We ran r2SCAN+rVV10 on BiGa3O6 (No. 36) and found that its atomic volume is 12.8 Å³/atom.
When Be3Bi2P4 (No. 12) is calculated with r2SCAN+rVV10, the atomic volume is 20.0 Å³/atom.
When HoMnFeSiC (No. 12) is calculated with r2SCAN, the atomic volume is 13.6 Å³/atom.
When Sc2Zr2Ta7C9 (P-1) is calculated with r2SCAN, the atomic volume is 12.7 Å³/atom.